We ran r²SCAN+rVV10 on an O-for-N substitution (3-fold site) in NaHf2N3 (space group P-3m1) (O doping level: 8.33%) and found that its theoretical width of the largest electronic gap close to EF is 1.922 eV and its theoretical energy separation between the highest filled and lowest empty states is 0.000 eV.
When Hf4GeC2P (space group P-6m2) is calculated with PBEsol, the D(E) averaged from about 0.2 eV below to about 0.2 eV above EF is 0.322 states/eV per atom, the Hill shear modulus is 116.8 GPa, the E_Hill is 287.0 GPa, the C11 is 307.0 GPa, the C12 is 89.22 GPa and the C13 is 119.4 GPa.
We ran TM on Pt substituting for Mo in TiMoSi (space group Pnma) (1 in 8) and found that its D(E) averaged from about 0.4 eV below to about 0.4 eV above EF is 0.585 states/eV per atom.
When a neutral Po antisite on the Br site in ScPoBr (space group Pmmn) (relative to the pure elements, supercell of 24 atoms) is calculated with SG4 (remark: doubtful: it includes the strain energy of another functional's geometry), the defect formation enthalpy ΔHf is 2.3 eV.
When Ti2Ni3CuAl2 (space group P3m1) is calculated with r²SCAN, the D(E) averaged from about 0.4 eV below to about 0.4 eV above EF is 0.526 states/eV per atom.
When a Li-for-Hf substitution in 1T-HfS2 (space group P-3m1) (site fraction 1/9) is calculated with LDA (remark: doubtful: it includes the strain energy of another functional's geometry), the substitutional energy is 5.4 eV.
We ran PBEsol on SrZnSb2 (space group P4/nmm) (remark: doubtful) and found that its D(E) averaged from about 0.4 eV below to about 0.4 eV above EF is 0.184 states/eV per atom.
We ran PBEsol on MgLa3Al (001) (space group Cmcm) (10.9 Å slab) and found that its D(E) averaged from about 0.2 eV below to about 0.2 eV above EF is 1.060 states/eV per atom.
When a Te-for-Cl substitution (site 2 of 2) in NiCl2 (space group P63mc) (site fraction 1/16) is calculated with r²SCAN+rVV10, the net magnetic moment of the simulation cell (spin only) is 15 Bohr magnetons and the highest spin moment of any atom is 1.596 Bohr magnetons.
We ran r²SCAN+rVV10 on a Br-for-Te substitution (site 2 of 2) in Cd5ZnS4Te2 (space group P3m1) (site fraction 1/8) and found that its substitutional energy is -0.1 eV.
When SrCaAu2Ga2 (11-20) (space group P-3m1) (6.8 Å slab) is calculated with r²SCAN+SOC, the E_vac − EF is 3.4 eV.
We ran r²SCAN on Cs2PtF6 (110) (space group Fm-3m) (6.3 Å slab) and found that its conduction band minimum below the vacuum level is 3.7 eV.
We ran r²SCAN on In substituting for Pb in SrCaPb (space group Pnma) (1 in 8) and found that its substitutional energy is 1.1 eV.
When CoAlGe (100) (space group P4/nmm) (11.7 Å slab) is calculated with r²SCAN, the D(E) averaged from about 0.2 eV below to about 0.2 eV above EF is 0.438 states/eV per atom, the spin polarisation near the Fermi level is 6.81 % and the highest spin moment of any atom is 0.389 Bohr magnetons.
When SrNi2Ge (11-20) (space group R-3m) (8.2 Å slab) is calculated with PBEsol, the E_vac − EF is 3.6 eV.
We ran HSE06 on Ba2AgAuAs2 (space group P-6m2) and found that its D(E) averaged from about 0.4 eV below to about 0.4 eV above EF is 0.032 states/eV per atom.
We ran r²SCAN on the (11-20) surface of CaMgCu2P2 (space group P-3m1) (3.9 Å film) and found that its surface energy is 1.0 J/m2.
When a W-for-Mg substitution in wurtzite MgTe (site fraction 1/36) is calculated with PBEsol, the net magnetic moment of the simulation cell (spin only) is 4 Bohr magnetons and the highest spin moment of any atom is 2.416 Bohr magnetons.
When Fr2AgAuCl6 (space group I4/mmm) is calculated with SCAN+rVV10 (remark: doubtful: it includes the strain energy of another functional's geometry), the formation energy per atom is -1.3 eV atom⁻¹.
When a neutral Sr-on-Pt antisite in Sr6IrPt (space group P-31c) (32-atom cell) is calculated with PBEsol, the D(E) averaged from about 0.4 eV below to about 0.4 eV above EF is 0.667 states/eV per atom.
We ran WC on a (010) slab of CuInS2 (approximately 8 Å thick, indexed in the ordered unit cell, with Te on the outermost S sites) and found that its conduction band minimum below the vacuum level is 4.1 eV.
We ran PBEsol on W4Mo3 (11-20) (space group R3m) (4.4 Å slab) and found that its surface energy is 3.3 J/m2.
When a Sb-for-Sn substitution in Rh3Sn (space group Pm-3m) (site fraction 1/8) is calculated with AM05 (remark: doubtful: it includes the strain energy of another functional's geometry), the substitutional energy is -0.1 eV.
We ran r²SCAN on V3Ru2Ga2 (10-11) (space group R-3m) (7.2 Å slab) and found that its D(E) averaged from about 0.2 eV below to about 0.2 eV above EF is 0.751 states/eV per atom.
When a Fe-for-Cd substitution in rock salt CdS (site fraction 1/27) is calculated with HLE16 (remark: doubtful: the moment doesn't fit the electron count, so bands are partly filled on this k-mesh), the theoretical width of the largest electronic gap close to EF is 1.250 eV and the theoretical energy separation between the highest filled and lowest empty states is 0.000 eV. Measurements on undoped CdS (hexagonal (greenockite)) find a band gap of 2.42 eV (direct).
When the neutral H self-interstitial in TaS2H (space group R3m) (relative to the pure elements, supercell of 28 atoms) is calculated with LDA (remark: doubtful: it includes the strain energy of another functional's geometry), the defect formation enthalpy ΔHf is 1.6 eV.
When HfNbMn2 (110) (space group Fm-3m) (4.3 Å slab) is calculated with PBEsol+SOC, the net spin moment is 0.7 μ_B/atom.
We ran r²SCAN on K4NaAt5 (11-20) (space group R-3m) (5.0 Å slab) and found that its surface energy is 0.2 J/m2.
When AcOH (110) (space group F-43m) (6.2 Å slab) is calculated with PBEsol, the theoretical Eg is 3.0 eV.
When Bi substituting for Ni in NiSi2 (space group Fm-3m) (1 in 16) is calculated with r²SCAN+rVV10, the D(E) averaged from about 0.4 eV below to about 0.4 eV above EF is 0.320 states/eV per atom.
We ran PBEsol on Fe3Al4 (space group C2/m) and found that its lattice parameter a is 9.996 Å, its b lattice parameter is 7.431 Å, its unit-cell edge length c is 7.667 Å and its angle between the a and c axes of the conventional cell is 106.3 °.
We ran MACE-MPA-0 (machine-learned potential) on Ta3Te4 (space group P63/m) and found that its formation energy per atom is -0.3 eV atom⁻¹.